EuLaPd2As2 (P-3m1) was studied in LDA, where its density of states within about 0.2 eV of the Fermi level equals 1.621 states/eV per atom, its spin polarisation near the Fermi level equals 84.55 % and its largest spin moment on one atom equals 6.581 μB. C3H5N9 (P-1) was studied in r²SCAN, where its electron effective mass equals 2.36 electron masses. Within v2-sregTM, Fe2CoPtNi2 (P4mm) is found to have a density of states within about 0.2 eV of the Fermi level of 0.871 states/eV per atom, a spin polarisation near the Fermi level of -62.54 % and a largest spin moment on one atom of 2.753 μB. Li6TaBiO8 (Fmm2) was studied in HSE, where its volume equals 9.7 Å³ per atom. KCdCrBr6 (P312) (-0.5% biaxial strain in the (0001) plane) was studied in DD-PBE0, where its calculated band gap equals 4.12 eV. LiLuTe2 (R-3m) was studied in rSCAN, where its electron effective mass equals 0.38 electron masses. Ru7Al3 (C2/m) was studied in PET-OMAD-S (machine-learned potential) (remark: without LO-TO splitting), where its highest zone-center phonon equals 347 cm⁻¹. Within HSE, Cs2CeBr6 (P-3m1) is found to have an elastic constant C33 of 12.30 GPa, an elastic constant C44 of 1.28 GPa and a Poisson's ratio (Hill average) of 0.333. Within RPA@PBEsol, Mn4AlC2As (P-6m2) (no spin) (remark: doubtful: it includes the strain energy of another functional's geometry) is found to have an energy relative to the ferromagnetic start of 166.5 meV per Mn atom. NbCo6Mo (P4/mmm) was studied in r²SCAN, where its magnetic moment equals 0.67 μB per atom. Within r²SCAN, CoPtCu2Al4 (P4mm) (remark: doubtful: it relaxed to a cell whose proportions differ from the given one's by over 8%) is found to have a density of states within about 0.2 eV of the Fermi level of 0.245 states/eV per atom, a spin polarisation near the Fermi level of 14.45 %, a shear modulus (Hill average) of 60.45 GPa, a Young's modulus (Hill average) of 160.9 GPa, an elastic constant C11 of 184.9 GPa and an elastic constant C12 of 149.4 GPa. Hf5MoCo4 (P4/mmm) (+1.5% shear strain between [100] and [001]) was studied in LDA, where its magnetic moment equals 0.12 μB per atom. Within r²SCAN, Cu2AlGaO4 (R-3m) is found to have an elastic constant C33 of 556.9 GPa, an elastic constant C44 of 36.87 GPa, a Poisson's ratio (Hill average) of 0.316, a longitudinal speed of sound in a polycrystal of 7.020 km/s, a transverse speed of sound in a polycrystal of 3.643 km/s and an elastic Debye temperature of 556.4 K. MnNiSb2 (P-3m1) was studied in r2SCAN+SOC (remark: not the ground state), where its density of states within about 0.2 eV of the Fermi level equals 0.606 states/eV per atom, its largest spin moment on one atom equals 3.912 μB and its largest orbital moment on one atom, in size equals 0.018 μB. Within HSEsol, a sheet of Nb2S3Te (remark: doubtful) is found to have a work function of 5.99 eV. Within HSE, BeHg4Se3S2 (Imm2) (at 4 GPa) is found to have a calculated band gap of 0.43 eV. Within GGA-PBEsol, TaNbPd (P4/nmm) (-1.5% biaxial strain in the (001) plane) is found to have a density of states within about 0.2 eV of the Fermi level of 0.723 states/eV per atom, an energy relative to the unstrained cell of 6.656 meV/atom and a mean in-plane stress, positive in tension of -4.588 GPa. In2GaPBi2 (I-4m2) was studied in GGA-PBEsol, where its elastic constant C33 equals 63.98 GPa, its elastic constant C44 equals 24.69 GPa, its Poisson's ratio (Hill average) equals 0.314, its longitudinal speed of sound in a polycrystal equals 3.283 km/s, its transverse speed of sound in a polycrystal equals 1.709 km/s and its elastic Debye temperature equals 180.6 K. Within MS-B86bl, ZrAl2 (P6222) is found to have a density of states within about 0.2 eV of the Fermi level of 1.180 states/eV per atom. Within GGA-PBEsol, Cu2SnS2Te (Imm2) is found to have a volume of 22.1 Å³ per atom. HfPdNiAl (P-3m1) was studied in r²SCAN, where its reflectance at 589 nm equals 39.10 %, its refractive index at 589 nm equals 2.794, its extinction coefficient at 589 nm equals 1.990, its refractive index at 193 nm equals 1.512 and its extinction coefficient at 193 nm equals 2.069. Ga2Al2PSb3 (P1) (P1 order with 42% unlike pairs) was studied in r²SCAN, where its formation energy equals -0.29 eV per atom. BiAsSb2S3Te3 (Pm) (on the lattice of ScBiSb2S3Te3) was studied in MN12-SX, where its reflectance at 589 nm equals 53.97 %, its refractive index at 589 nm equals 5.773, its extinction coefficient at 589 nm equals 2.073, its refractive index at 193 nm equals 1.010 and its extinction coefficient at 193 nm equals 1.733. Cs2NiIClBr2 (Pm) (on the lattice of Cs2PtIClBr2) was studied in RS-DDH, where its calculated band gap equals 4.28 eV.